Calculated properties

Task: estimate the r²SCAN result for cadmium at the zinc position (CdZn) in L12 NbZn3 (1 in 24) (remark: doubtful: it includes the strain energy of another functional's geometry).
Answer: substitution energy 0.72 eV

Q: What does MACE-MPA-0 (machine-learned potential) give for Bi substituting for Se (next to 3 Mo) in TaMoSe4 (space group P-6m2) (1 in 16) (remark: doubtful: it includes the strain energy of another functional's geometry)?
A: The substitution energy is 1.78 eV.

Task: estimate the PBEsol result for lithium at the silver position (LiAg) (next to 8 Ag, 2 Au and 2 Sn) in monoclinic Ag9AuInSn (space group Pm, #6) (1 in 18).
Answer: substitution energy -0.77 eV

Q: What does MACE-MPA-0 (machine-learned potential) give for antimony at the tin position (SbSn) (site 1 of 2) in ε-AuSn2 (1 in 16)?
A: The substitution energy is 0.06 eV.

Q: What does r²SCAN give for chlorine at the oxygen position (ClO) (next to 1 Al) in hexagonal AlIn2O6Sc (space group P-6m2, #187) (1 in 18) (remark: doubtful: it includes the strain energy of another functional's geometry)?
A: The substitution energy is 4.99 eV.

Task: estimate the PBE result for oxygen at the nitrogen position (ON) (site 1 of 2) in monoclinic N3Sc2Y (space group C2/m, #12) (1 in 15) (remark: doubtful).
Answer: substitution energy -3.29 eV

Task: estimate the r²SCAN+D3(BJ) result for P substituting for Se (site 4 of 4) in Hf2ZrSe4Te2 (space group P3m1) (1 in 16).
Answer: substitution energy 1.90 eV

Q: What does PET-OMAD-S (machine-learned potential) give for Se substituting for Te in Hg2STe (space group R3m) (1 in 7)?
A: The substitution energy is -0.26 eV.

Task: estimate the PET-OMAD-S (machine-learned potential) result for antimony at the tin position (SbSn) in trigonal CGe6Sn (space group P3m1, #156) (1 in 4).
Answer: substitution energy 0.96 eV

Q: What does optB88-vdW give for tungsten at the scandium position (WSc) (site 2 of 2) in hexagonal CdInSc6 (space group P-6m2, #187) (1 in 18) (remark: doubtful: it includes the strain energy of another functional's geometry)?
A: The substitution energy is 0.93 eV.

Q: What does PBE give for oxygen at the nitrogen position (ON) in hexagonal MoN2Ta (space group P63/mmc, #194) (1 in 16)?
A: The substitution energy is -1.06 eV.

Q: What does PBEsol give for carbon at the phosphorus position (CP) in tetragonal AsB2InP2 (space group I-4m2, #119) (1 in 10)?
A: The substitution energy is 1.37 eV.

Task: estimate the PBEsol+D3(BJ) result for gallium at the aluminum position (GaAl) (site 2 of 4) in monoclinic Al8As7Sb (space group C2, #5) (1 in 16) (remark: doubtful: it includes the strain energy of another functional's geometry).
Answer: substitution energy 0.14 eV

Q: What does PET-OMat-S (machine-learned potential) give for hafnium at the thorium position (HfTh) in cubic ThB6 (thorium hexaboride) (space group Pm-3m, #221) (1 in 4)?
A: The substitution energy is 2.93 eV.

Q: What does r²SCAN give for bismuth at the germanium position (BiGe) in tetragonal GeIrPd (space group P4/nmm, #129) (1 in 8)?
A: The substitution energy is 1.14 eV.

Q: What does PBEsol give for Zr substituting for Ti in Ta3TiC4 (space group P4/mmm) (1 in 4)?
A: The substitution energy is 0.27 eV.